DFT results

DFT-r2SCAN gives orthorhombic Hf2ZrTiO8 (C222) (+1.5% (001) biaxial strain) a mean electron effective mass of 1.01 electron masses. DFT-r2SCAN predicts that tetragonal PbSrHf2O6 (I-42m) (remark: doubtful) has a mean electron effective mass of 0.47 electron masses. DFT-PBEsol predicts that orthorhombic Mn2SeTe (C222) has a mean electron effective mass of 1.06 electron masses. mBJ gives rhombohedral KBiO2 (R-3m) a mean electron effective mass of 0.45 electron masses.